formula, symmetry, functional, remark, result
"AlAsSb (Sb fraction 0.1875)/In0.5625Al0.1875Ga0.25As, (001) orientation, at the in-plane lattice constant of InP", -, HSE06 + spin-orbit coupling, -, CBO (In0.5625Al0.1875Ga0.25As relative to AlAs0.8125Sb0.1875) -0.503 eV; VBO (AlAs0.8125Sb0.1875 relative to In0.5625Al0.1875Ga0.25As) -0.107 eV; calculated band gap Eg of AlAs0.8125Sb0.1875 1.49 eV; calculated band gap Eg of In0.5625Al0.1875Ga0.25As 0.882 eV
orthorhombic Cu2SnTe3(010) with an α-Ti2Se(100) overlayer, -, r2SCAN+rVV10, -, interfacial work of separation 2.06 J/m^2; shortest interatomic distance across the interface 2.45 Å; ΔΦ (Ti2Se relative to Cu2SnTe3) -0.797 eV
cubic SrTe(100) with a cubic ZrN(100) overlayer, -, r2SCAN+rVV10, this method failed a lab check: work of separation, interfacial work of separation 0.552 J/m^2
zinc-blende ZnTe(110)/rhombohedral KSmS2(10-14) heterojunction, -, r2SCAN+rVV10 with HSE06 band edges, 4f levels left out, VBO (ZnTe relative to KSmS2) 1.14 eV; CBO (ZnTe relative to KSmS2) 0.0805 eV
P63/mmc V2AlC(0001) on I-42d CuGaS2(110), -, r2SCAN+rVV10, this method failed a lab check: work of separation, interfacial work of separation 3.02 J/m^2
"β′-TaRu(101) with a fcc Pd(111) overlayer, coincidence cell 2", -, r2SCAN+rVV10, -, interfacial work of separation 4.86 J/m^2; shortest interatomic distance across the interface 2.40 Å; ΔΦ (Pd relative to TaRu) 0.592 eV
monoclinic AlGa3N4(010) [wurtzite (11-20)] with a hexagonal Re(10-11) overlayer, -, r2SCAN+rVV10, -, shortest interatomic distance across the interface 1.93 Å; interface dipole barrier 0.783 eV
Co3Ni, "P63/mmc, hexagonal", r2SCAN meta-GGA, -, energy liberated by reaction with solid Al 1.45 eV per Al atom; weight gain in the first step of aluminum uptake 3.8 %
cubic RbCl(100) with a fcc Al(100) overlayer, -, r2SCAN+rVV10, this method failed a lab check: work of separation, interfacial work of separation 0.224 J/m^2
monoclinic Cu2SnS3(010) with an orthorhombic SrSn(111) overlayer, -, r2SCAN+rVV10, this method failed a lab check: work of separation, interfacial work of separation 1.49 J/m^2
vertical HfSSe/InSe heterostructure of monolayers, -, HSE06 with r2SCAN's spin-orbit shift, -, calculated band gap Eg of InSe 2.39 eV; calculated band gap Eg of HfSSe 1.41 eV
I-42d MgGeP2(100) on P63mc ZnO(11-20), -, r2SCAN+rVV10, -, interfacial work of separation 1.53 J/m^2; shortest interatomic distance across the interface 1.63 Å; interface dipole barrier 0.227 eV